Computed values

Compound  Space group  Case  Theory  Remark  Energy of formation [eV]
LaNbSi₃  P6₃/mmc  neutral V_{Nb} defect, 30-atom cell, from the pure elements  DFT (PBEsol)  -  3.09
Ti2Mo2S7Te  P3m1  neutral S vacancy (site 4 of 7), 36-atom cell, from the pure elements  rVV10  -  3.25
NaAg₃S₂  Fd3̄m  neutral V_{S} defect, 24-atom cell, from the pure elements  PET-MAD-S 1.6+D3(BJ) (machine-learned potential)  -  2.41
Cs₂Pd₂CoS₄  Fmmm  neutral Oᵢ defect, 36-atom cell, from the pure elements  hybrid DFT (HSE06)  doubtful: it includes the strain energy of another functional's geometry  -1.05